{"formula": "W12Sc7MnO48", "sg": "#1", "xc": "DFT-r2SCAN", "calculated density [g cm⁻³]": 4.52, "signed distance to the hull of all other phases (positive above) [meV per atom]": 10, "crystal binding energy relative to isolated atoms [eV per atom]": 6.59}
{"formula": "vanadium arsenide (VAs)", "sg": "#194", "xc": "r²SCAN+rVV10", "atomic volume [Å^3/atom]": 16.1}
{"formula": "IrZr3N", "sg": "#63", "xc": "DFT-r2SCAN", "K0 [GPa]": 184}
{"formula": "Rb2In2B2P4O16(OH)2", "sg": "P-1", "case": "element: O", "xc": "r²SCAN, initial state alone", "mean initial-state O 1s core-level binding energy [eV]": 526.57, "maximum O 1s BE difference between sites (initial-state estimate) [eV]": 1.03}
{"formula": "defect chalcopyrite CdIn2Se4", "sg": "I-4", "xc": "r²SCAN+rVV10", "calculated density [g cm⁻³]": 5.46, "signed distance to the hull of all other phases (positive above) [meV per atom]": -25, "crystal binding energy relative to isolated atoms [eV per atom]": 3.20, "measured": "density 5.54 g/cm³ (β)"}
{"formula": "GdNa2KBr6", "sg": "#146", "xc": "DFT-r2SCAN", "remark": "the magnetic order is undecided", "net spin moment [μ_B/atom]": 0.70}
{"formula": "Cr4AlSe8", "sg": "#216", "xc": "DFT-r2SCAN", "calculated density [g cm⁻³]": 5.10, "signed distance to the hull of all other phases (positive above) [meV per atom]": 11, "crystal binding energy relative to isolated atoms [eV per atom]": 3.74, "total DOS at the Fermi energy [per eV per atom]": 0.68}
{"formula": "GaZn3Li", "sg": "#63", "xc": "DFT-r2SCAN", "K0 [GPa]": 64}